Computed values

At the DD-PBE0 on HSE06 geometries level, Hf on Al's site next to Si on Al's site in θ-Al2O3 in C2/m (charge +1, spin 1/2, on the Al site with 4 O at a mean 1.77 Å and the Al site with 6 O at a mean 1.93 Å, about Cs symmetry, nucleus: O with 2 Al at 1.76 to 1.81 Å and 1 Hf at 2.04 Å, 2.04 Å from the atom with the most spin, mean of 2 alike) (remark: this charge is never the stable one) shows an isotropic hyperfine interaction with the oxygen-17 nucleus of -26.8 MHz, an electron–nuclear dipolar coupling constant T for ¹⁷O (A∥ = A_iso + 2T) of -8.36 MHz, a nuclear quadrupole coupling constant of ¹⁷O of -1.39 MHz and a site spin magnetisation (Voronoi-cell integration) of 0.078 electrons.